- SnSi6C7 [R3m], -1% biaxial strain in the (0001) plane: r2SCAN meta-GGA electron effective mass 0.40 m_e
- LiNa3S4 [P-3m1], +2.4% (0001) biaxial strain, out-of-plane dimension fixed: DFT-LDA electron effective mass 0.83 m_e
- CdSe4TiZn [I-4], +1.5% (001) biaxial strain: GGA-PBEsol (remark: doubtful) electron effective mass 0.81 m_e
- Be3HgS2Se2 [Pmm2], +1% (010) biaxial strain: PBEsol+D3(BJ) electron effective mass 0.22 m_e
- Bi2HfO6Pb [R-3], external pressure of 3 GPa: PBEsol+SOC electron effective mass 0.82 m_e
- B7InN8 [Cmm2], external pressure of 2 GPa: DFT-LDA electron effective mass 0.80 m_e
- Cl4Cs2KLi [P4mm]: rSCAN electron effective mass 0.55 m_e
- AsKO4Tl2 [I-42m]: PBE+D3(BJ) electron effective mass 0.50 m_e